Calculated properties

crystal; symmetry; functional; result; lab value
tetragonal PtAu2I4; I4/m; r2SCAN+D4; formation energy from the elements 0.0 eV/atom; -
tetragonal LiGaSiS4; I-4; HSEsol; volume 20 A^3/atom; -
B2 TiN; -; DFT (PBE); formation energy from the elements -0.8 eV/atom; TiN (Fm-3m): formation enthalpy -334 kJ/mol, or -1.73 eV/atom
rhombohedral Hf2SiTe2; R3m; r2SCAN+rVV10; net magnetic moment μ 0.0 μB/atom; -
CoSnO3; R-3; r2SCAN meta-GGA; "site magnetic moment (max.) 2.56 μB; net magnetization 0.00 T; energetic preference for ferromagnetism over the lowest-lying alternative ordering -6 meV per magnetic atom"; -
tetragonal Ru3Ga2Al; P4/mmm; r2SCAN meta-GGA; "shear modulus of elasticity 109 GPa; E 282 GPa"; -
orthorhombic K3Si2F11; Cmme; r2SCAN+rVV10; net magnetic moment μ 0.0 μB/atom; -
Rb4Mn3Cl12; Im-3m; r2SCAN+U; "density 3.04 g/cm3; energy relative to the most stable decomposition products 1 meV per atom; DOS at the Fermi level 0.11 per eV per atom"; -
monoclinic Sr3NiRu2O9; C2/c; r2SCAN meta-GGA; volume 12 A^3/atom; -
rhombohedral Rb4Au7Sn2; R-3m; DFT (PBE); net magnetic moment μ 0.0 μB/atom; -
trigonal PbThI6; P-31c; r2SCAN+rVV10; formation energy from the elements -1.1 eV/atom; -
tetragonal Mg2RhH5; I4mm; r2SCAN+rVV10; volume 9 A^3/atom; -
rhombohedral LiCuPdI6; R3; r2SCAN+rVV10; "density 5.59 g/cm3; energy relative to the most stable decomposition products 37 meV per atom; cohesive energy per atom 2.52 eV/atom"; -
cubic double perovskite Ba2CaMoO6; -; r2SCAN meta-GGA; "shear modulus of elasticity 68 GPa; E 173 GPa"; -
rhombohedral La2Si2Te; R-3m; r2SCAN meta-GGA; "density 5.77 g/cm3; energy relative to the most stable decomposition products -55 meV per atom; cohesive energy per atom 5.11 eV/atom; DOS at the Fermi level 0.40 per eV per atom"; -
monoclinic CsLi3S2; C2/m; HSE06 hybrid DFT; calculated E_gap 4.2 eV; -